Compound, Symmetry, System, Theory, Remark, Result
gas-phase reaction Ti(C5Me5)(NEt2)3 → Ti(C5Me5)(NEt2)2 + NEt2, -, -, PBE0-D3(BJ), not checked against measurements, bond dissociation enthalpy at 298 K 223.0 kJ/mol; reaction entropy at 298 K and 1 bar 254 J/(mol K)
Mg at the coincidence interface of Mo(110) with Ti-terminated TiN(111), -, "one solute atom per 0.98 nm², matched at 14:13 surface cells, rotated by 0.8°, TiN strained by 0.2% and -2.7%", PBEsol, "the same calculation in r2SCAN missed its lab check; an idealized interface, with no sites tried inside the TiN", Rice-Wang change in the work of separation per solute atom (negative if embrittling) (solute on the TiN fracture surface) -1.17 eV
a-HfO2 slab with 6.7 surface OH per nm², -, "reaction Ru(EtCp)2 → Ru(EtCp)* + EtCp* (Ru(EtCp)2 = bis(ethylcyclopentadienyl)ruthenium), lateral cell area: 1.19 nm²", ωB97M-V//r2SCAN+rVV10, r2SCAN+rVV10 missed its lab check on barriers; one patch of a glass that a learned potential made; the saddle may be that of another motion, transition-state energy (relative to the separated reactants) 1.70 eV
bare C54-TiSi2(001), -, "reaction MoO2Cl2 → MoOCl2* + O* at a full inhibitor layer of ethanol (bound by EtOH → C2H5O* + H*; 5.1 per nm²), 1.57 nm² cell", r2SCAN+rVV10, "not checked against measurements; the inhibitors move aside, over an unknown barrier; the slab has a lower form", reaction energy (from the separated reactants to the adsorbed products) -2.13 eV
Na2Tl, C222_1, "r²SCAN meta-GGA geometry, axes labelled b, c, a from longest to shortest", r2SCAN + Boltzmann transport with a constant relaxation time, "this method missed its lab check on Hall coefficients for a constant mean free path; its Fermi surface is small, so slight doping could change this greatly", ordinary weak-field Hall coefficient at 295 K (negative if electron-like) (field along a) -59.6 ×10⁻¹⁰ m³/C; ordinary weak-field Hall coefficient at 295 K (negative if electron-like) (field along b) -148 ×10⁻¹⁰ m³/C; ordinary weak-field Hall coefficient at 295 K (negative if electron-like) (field along c) -200 ×10⁻¹⁰ m³/C; ordinary weak-field Hall coefficient at 295 K (negative if electron-like) (averaged over directions) -136 ×10⁻¹⁰ m³/C
Ga-Zn-O in the amorphous phase (Ga:Zn at. ratio 1:1), -, "Ga atom (bonded to 4 O; 3.75 Å from the defect) at an O vacancy holding one H (charge -1; as H on metal; the missing O was bonded to 1 Ga and 3 Zn; nearest metals Ga at 1.5 Å, Zn at 1.7 Å, Zn at 1.8 Å, Zn at 2.0 Å and Ga at 3.3 Å)", LAK on r2SCAN geometries, "such values missed their lab check; a learned potential made the glass; metals trap two of the electrons, and in HSE06 such forms are almost never as stable as charge +1; the sign means little, as η is near 1", quadrupole coupling C_Q of ⁷¹Ga 21.0 MHz
bare Mo(110), -, "butyl(dimethylamino)dimethylsilane adsorbed, 1.12 nm² cell", transition-state theory on r2SCAN+rVV10, crowded by its periodic images, Arrhenius activation energy of molecular desorption (250 °C) 1.64 eV; log10 of the prefactor of molecular desorption in s⁻¹ (250 °C) 20.1; log10 of the rate constant of molecular desorption in s⁻¹ (150 °C) 0.4; log10 of the rate constant of molecular desorption in s⁻¹ (250 °C) 4.2; log10 of the rate constant of molecular desorption in s⁻¹ (350 °C) 6.7; log10 of the rate constant of molecular desorption in s⁻¹ (450 °C) 8.5
bare α-Al2O3(0001), -, -, HSE06//r2SCAN+rVV10, "a thin slab's edges, which may be those of its other face", valence band maximum relative to the vacuum level -7.37 eV
gaseous BCl(NCO), -, name: chloro(isocyanato)boron, ωB97M-V//ωB97X-D3(BJ), not checked against measurements, adiabatic electron affinity 1.34 eV
β-Ga2O3, C2/m, "As on Ga's site, octahedral Ga site, charge +2", PBEsol, -, on-site force constant of As (softest direction) 26.9 eV/Å²; on-site force constant of As (intermediate direction) 30.6 eV/Å²; on-site force constant of As (stiffest direction) 32.9 eV/Å²
gas-phase dissociative electron attachment e⁻ + IrCp(PF3) → IrCp⁻ + PF3, -, -, PBE0-D3(BJ)//ωB97X-D3(BJ), not checked against measurements; a ground state's spin is unsure, thermochemical threshold energy at 0 K 1.84 eV
"OH-covered Cu2O(100) (5.6 bridging OH per nm²), a model for native Cu oxide", -, "reaction CoCp2 → Co(C5H5)* + C5H5* (CoCp2 = bis(cyclopentadienyl)cobalt), at a gas pressure of 10 Pa, in a 1.43 nm² simulation cell", transition-state theory on optB88-vdW//r2SCAN+rVV10, r2SCAN+rVV10 missed its lab check on sticking probabilities; a higher saddle may lie on the way; a lower path may exist; a spin crossing wasn't calculated; its electronic state is in doubt; with estimated vibrations, log10 of the rate constant of the reaction from the adsorbed state in s⁻¹ (250 °C) -9.0
"H2/O-terminated TiN(111), the O filling every site of the would-be next N layer", -, "molecular adsorbate, areal density 1.08 nm⁻²", r2SCAN+rVV10, not checked against measurements; an idealized termination, adsorption energy (negative if bound) -0.04 eV
"Hf0.5Zr0.5O2:Ge (Pca2₁, Ge on 6.25% of cation sites)", -, "biaxially strained (-3%) (001) film, one Hf15Zr15Ge2O64 special quasi-random supercell, monodomain state, direction 1 the long axis and direction 3 the polar axis, with P measured from fluorite", r2SCAN+rVV10, functionals disagree widely, clamped-ion piezoelectric constant e33 0.61 C/m²; internal-strain part of the piezoelectric constant e33 -1.10 C/m²
the aqueous cleavage of the Ge-Si bond of Ge(GeH3)(SiH3)(OH)-SiH3 (a cluster model of SiGe) by F⁻, -, "3 further explicit waters, etchant at 1 mol/L, direct path with no adduct", LC-ωPBE-D3(BJ)/SMD//B3LYP-D4, "this method missed its lab check; the change with temperature is unreliable; rough, as its top isn't a saddle; ωB97M-V's barriers for Ge and SiGe are far above those from measured etch rates", "log10 of the Eyring rate per bond in s⁻¹ (80 °C, 1 mol/L of etchant) -12.7"
"amorphous multicomponent oxide with In, Ga and Zn cations in a mole ratio of 1:2:1", -, "O atom (neighbours Ga at 1.85 Å (which has 5 O), Zn at 1.91 Å (4 O), In at 2.13 Å (7 O)), no defects, quench #2", r2SCAN ΔSCF, not checked against measurements; a learned potential made the glass, core-level O 1s binding-energy shift (relative to its element's mean in the defect-free film) -0.67 eV
polar orthorhombic (Pca21) Hf0.5Zr0.5O2 with Sn on 6.25% of the cation sites and uncompensated vacancies on 3.12% of the O sites, -, "stress-free, one quasi-random Hf15Zr15Sn2O62 cell", r2SCAN+rVV10, not checked against measurements, mean static permittivity (at fixed strain) 23.9; mean optical permittivity 5.07; static permittivity along the long axis a (at fixed strain) 21.2; static permittivity along b (at fixed strain) 25.2; static permittivity along the polar axis c (at fixed strain) 25.3
"Si(100)-(2×1), with one H on each dimer atom", -, "band of the rock of CH2 bonded to C and N (mixed with the rock of CH3 bonded to C; 3 modes per cell) at the reacting site after the step Si-H* + Hf(NEtMe)4 → Si-Hf(NEtMe)3* + HNEtMe, 1.2 nm² cell", PBEsol, "not checked against measurements; the product may have lower forms; rough, from few k-points", "infrared intensity (per cell, summed over both in-plane directions) 12 km/mol"
aqueous reaction with reactants SiH(OH)(NH2)(SiH3) and H2O and products Si(OH)2(NH2)(SiH3) and H2, -, "1 mol dm⁻³ in pure water, undissociated forms, no explicit solvent", ωB97M-V/C-PCM//B3LYP-D4, checked against only a few measurements, Gibbs energy of reaction at 25 °C -93.8 kJ/mol
an isolated pair of neutral Mg and Se atoms, -, "lowest electronic state found, relative to the separate atoms", scalar-relativistic r2SCAN, not checked against measurements, interaction energy (1.8 Å apart) 0.358 eV; interaction energy (2 Å apart) -1.541 eV; interaction energy (2.2 Å apart) -2.092 eV
acid dissociation [ZrCl2(OH)2(H2O)2] ⇌ [ZrCl2(OH)3(H2O)]⁻ + H⁺ in water, -, -, PBE0-D3(BJ)/SMD//B3LYP-D4 with no outer waters and a literature proton hydration energy, the same calculation in ωB97M-V/SMD missed its lab check; the method's mean absolute error on like measurements is 4.1 log units, pKa at 25 °C 6.1
adsorbed CH3CCCCH3 on Co/Si-terminated CoSi2(110), -, -, optB88-vdW//rev-vdW-DF2, the same calculation in rev-vdW-DF2 missed its lab check, formation energy (against CH4(g) and H2(g)) 4.85 eV
an isolated pair of neutral Se and Ru atoms, -, "lowest electronic state found, relative to the separate atoms", scalar-relativistic r2SCAN, not checked against measurements, interaction energy (1.3 Å apart) 39.65 eV; interaction energy (1.4 Å apart) 23.35 eV; interaction energy (1.5 Å apart) 13.05 eV; interaction energy (1.6 Å apart) 6.558 eV; interaction energy (1.8 Å apart) -0.503 eV; interaction energy (2 Å apart) -3.226 eV
gaseous BCl3(NHMe2), -, name: trichloro(dimethylamine)boron, r2SCAN-D4//ωB97X-D3(BJ), not checked against measurements, vertical ionization energy 9.64 eV; adiabatic ionization energy (the cation is in loosely held pieces) 8.87 eV
dissociative ionization of gaseous GaCl3(AsH3) by electron impact to give GaCl3 + AsH3⁺ + 2 e⁻, -, -, r2SCAN-D4//ωB97X-D3(BJ), not checked against measurements, thermochemical threshold energy at 0 K 10.28 eV
"amorphous multicomponent oxide with In, Ga and Zn cations in a mole ratio of 1:1:4", -, "Zn atom (neighbours O at 1.92, 2.00 and 2.12 Å; H at 1.63 Å; nearest metal Ga at 2.93 Å; 1.64 Å from the defect) at an O vacancy holding one H (charge -1; as H on metal; the missing O was bonded to 1 In, 1 Ga and 2 Zn; nearest metals Zn at 1.6 Å, In at 1.6 Å, Zn at 2.1 Å, Zn at 2.4 Å and Ga at 2.9 Å)", r2SCAN, "not checked against measurements; a learned potential made the glass; it may ionize in a larger cell; metals trap two of the electrons, and in HSE06 such forms are almost never as stable as charge +1; without the cell's charged background, about 0.2 eV higher per unit of positive charge; with the core hole its sign may differ", initial-state Zn 1s binding-energy shift (relative to its element's mean in the defect-free film) 0.83 eV; initial-state Zn 1s binding-energy shift (relative to the same atom without the defect) 0.63 eV
CH2C(C)CHC adsorbed on Ru(0001), -, -, rev-vdW-DF2, this method missed its lab check, formation energy (against CH4(g) and H2(g)) 4.30 eV
[WO(C4H4O6)(OH)2(H2O)] in water, -, "distorted octahedral, singlet, ligand bound by 1 alcohol O and 1 carboxyl O, protonated at alcohol O and carboxyl O; ligand, in any protonation state: L-tartrate", B3LYP-D4/C-PCM with no outer waters, -, O-H bond length of the most positive H 0.977 Å; zero-point energy 391.2 kJ/mol; coordination number of W 6
amorphous In-Ga-Zn oxide (In:Ga:Zn = 2:1:3), -, "Zn atom (bonded to 3 O and 1 H; to 4 O without the defect; 1.81 Å from the defect) at an O vacancy holding one H (charge -1; as H on metal; the missing O was bonded to 1 In, 1 Ga and 2 Zn; nearest metals In at 1.9 Å, Ga at 1.9 Å, Zn at 2.4 Å, Zn at 2.4 Å and Zn at 3.4 Å)", LAK on r2SCAN geometries, "such values missed their lab check; a learned potential made the glass; it may ionize in a larger cell; metals trap two of the electrons, and in HSE06 such forms are almost never as stable as charge +1", quadrupole coupling C_Q of ⁶⁷Zn 37.6 MHz
bare TiN(100) versus amorphous SiO2 with 4.1 OH per nm², -, "initial uptake of tricarbonyl(trimethylenemethane)ruthenium after the inhibitor 1,2,4-triazole (100 Pa; a full layer wherever it stays), p_precursor = 10 Pa", transition-state theory on optB88-vdW//r2SCAN+rVV10 (no better than guessing on published processes), "r2SCAN+rVV10 missed its lab check on sticking probabilities; first steps on ideal surfaces, not a film's selectivity; one patch of a glass that a learned potential made; the reference surface relaxed to a lower form; the slab has a lower form; this approach missed its lab check on selectivity; uptake on TiN(100) may be too low", log10 of the uptake rate on TiN(100) over that on SiO2 (150 °C) -6.9
polar orthorhombic (Pca21) ZrO2 with N on 3.12% of the anion sites and F on 3.12% of the anion sites, -, unstrained Zr32O60N2F2 supercell, PBEsol, not checked against measurements, Hill bulk modulus 210 GPa; Hill shear modulus 102 GPa
the gas-phase reaction GaH2I → GaH2 + I, -, -, ωB97M-V//PBE0-D3(BJ), not checked against measurements, bond dissociation enthalpy at 298 K 306.4 kJ/mol; Gibbs energy of reaction at 298 K and 1 bar 270 kJ/mol; Gibbs energy of reaction at 500 K and 1 bar 245 kJ/mol; Gibbs energy of reaction at 700 K and 1 bar 221 kJ/mol